First-principles data

trigonal WTiSi₂C₄ (P3m1), P3m1 ordering, 30% unlike pairs by DFT-r2SCAN => enthalpy of formation -0.02 eV atom⁻¹
rock salt neptunium monoantimonide by MACE-MPA-0 (machine-learned potential) => enthalpy of formation -0.21 eV atom⁻¹
cubic NbRh₂ (Fd3̄m) by DFT-r2SCAN => enthalpy of formation -0.20 eV atom⁻¹
2H-LiTaS₂ by SevenNet-0 (machine-learned potential) => enthalpy of formation -1.27 eV atom⁻¹
orthorhombic TaW₇ (Cmmm) by AM05 (remark: doubtful: it includes the strain energy of another functional's geometry) => enthalpy of formation -0.04 eV atom⁻¹
tetragonal LaPtAuZn₂ (P4/nmm) by DFT (LDA) (remark: doubtful: it includes the strain energy of another functional's geometry) => enthalpy of formation -0.66 eV atom⁻¹
monoclinic ordered CuGa₀.₅Al₀.₅SSe (C2) by DFT-PBEsol => enthalpy of formation -0.62 eV atom⁻¹
tetragonal BaPdRuGe₂ (I4̄m2) by MACE-MPA-0 (machine-learned potential) => enthalpy of formation -0.56 eV atom⁻¹
tetragonal MnNi₆Sn (P4/mmm) by DFT-r2SCAN => enthalpy of formation -0.16 eV atom⁻¹
ZnSiO3 (Cmcm) by DFT-HSE06 (remark: doubtful: it includes the strain energy of another functional's geometry) => enthalpy of formation -2.11 eV atom⁻¹; vs observed: ZnSiO3 (phase not stated): formation enthalpy = -1260 kJ/mol (298 K)
trigonal ordered Zn₀.₈₇₅Hg₀.₁₂₅Se₀.₈₇₅Te₀.₁₂₅ (P3m1) by DFT-PBEsol => enthalpy of formation -0.55 eV atom⁻¹
Zr2Si3Ge (Amm2) by AM05 (remark: doubtful: it includes the strain energy of another functional's geometry) => enthalpy of formation -0.74 eV atom⁻¹
tetragonal HfRu₅Si₄ (P4/mmm) by optB88-vdW (remark: doubtful: it includes the strain energy of another functional's geometry) => enthalpy of formation -0.46 eV atom⁻¹
orthorhombic AuIn₅ (Cmmm) by PET-OMat-S (machine-learned potential) => enthalpy of formation -0.04 eV atom⁻¹
rhombohedral LaNiO₃ by DFT (LDA) (remark: doubtful: it includes the strain energy of another functional's geometry) => enthalpy of formation -2.54 eV atom⁻¹
trigonal ordered SnReSe₂.₅Te₁.₅ (P3m1) by DFT-HSE06 (remark: doubtful: it includes the strain energy of another functional's geometry) => enthalpy of formation 0.04 eV atom⁻¹
orthorhombic In₆PSb₅ (Pmmm) by SCAN+rVV10 (remark: doubtful: it includes the strain energy of another functional's geometry) => enthalpy of formation 0.14 eV atom⁻¹
tetragonal ordered Ga₀.₂₅Sc₀.₂₅Al₀.₅N (I4̄m2) by optB88-vdW => enthalpy of formation -1.44 eV atom⁻¹
tetragonal Ba₂Ga₃Al₄Ge (P4̄m2) by DFT-PBEsol => enthalpy of formation -0.40 eV atom⁻¹
tetragonal RbKSnCl₆ (I4̄) by DFT-PBEsol => enthalpy of formation -1.55 eV atom⁻¹
AgCoO2 (R-3m) by DFT-PBEsol => enthalpy of formation -0.74 eV atom⁻¹
orthorhombic ordered In₀.₈₇₅Al₀.₁₂₅P (Amm2) by DFT (LDA) (remark: doubtful: it includes the strain energy of another functional's geometry) => enthalpy of formation -0.26 eV atom⁻¹
monoclinic V₂TaC₂ (C2/c) by r2SCAN+D3(BJ)-ATM => enthalpy of formation -0.62 eV atom⁻¹
triclinic Sn₄Ge₁₀SiC (P1) by DFT-PBEsol (remark: doubtful: it includes the strain energy of another functional's geometry) => enthalpy of formation 0.18 eV atom⁻¹